DFT results

1T-ZrSe2 by optB86b-vdW -> volumetric mass density 5.49 g/cm³, signed distance to the hull of all other phases (positive above) -89 meV/atom; vs experimental value: density 5.48 g/cm³ (hexagonal)
tetragonal Si3C2S2 (space group P-4m2) by r2SCAN+D4 -> volumetric mass density 2.82 g/cm³
hexagonal NaSnN (space group P6_3mc) by r2SCAN+rVV10 -> volumetric mass density 4.96 g/cm³, signed distance to the hull of all other phases (positive above) 18 meV/atom, atomization energy per atom 3.34 eV atom⁻¹
orthorhombic Tl4Te2SeS (space group Pmc2_1) by optB86b-vdW -> volumetric mass density 8.16 g/cm³, signed distance to the hull of all other phases (positive above) 73 meV/atom, DOS(EF) 0.05 per eV per atom
cubic Ni2GaO4 (space group Fd-3m) by r2SCAN -> volumetric mass density 6.07 g/cm³, signed distance to the hull of all other phases (positive above) 15 meV/atom, atomization energy per atom 4.84 eV atom⁻¹, DOS(EF) 0.45 per eV per atom
tetragonal Li2CuVS4 (space group P-42m) by r2SCAN -> volumetric mass density 2.26 g/cm³, signed distance to the hull of all other phases (positive above) -2 meV/atom, atomization energy per atom 4.03 eV atom⁻¹
tetragonal NbAu4 (space group I4/mmm) by r2SCAN -> volumetric mass density 16.70 g/cm³, signed distance to the hull of all other phases (positive above) 3 meV/atom, atomization energy per atom 4.12 eV atom⁻¹, DOS(EF) 0.47 per eV per atom
RaSiI (space group I-42m), no spin by r2SCAN -> volumetric mass density 4.89 g/cm³, atomization energy per atom 3.63 eV atom⁻¹